DFT results

zinc-blende GaAs (space group F-43m), Na on Ga's site, charge -2 by GGA-PBEsol (remark: its small supercell probably lowers the symmetry; rough, as an atom is too loosely held to be harmonic) → stretching force constant between Na and As (the 4 nearest As) 4.4 eV/Å²